{"compound": "Mg4TaNbN6", "space_group": "C2", "method": "DFT-PBEsol", "static dielectric constant ε0": 26}
{"compound": "Sr3Ca3SiS8", "space_group": "R-3m", "method": "DFT-PBEsol", "remark": "doubtful", "static dielectric constant ε0": 11}
{"compound": "BaSeBr", "space_group": "Immm", "method": "DFT-r2SCAN", "static dielectric constant ε0": 7}
{"compound": "wurtzite GaP", "space_group": "P63mc", "method": "DFT-PBEsol", "remark": "doubtful", "static dielectric constant ε0": 12, "measured": "GaP (F-43m): static permittivity = 11 (298 K)"}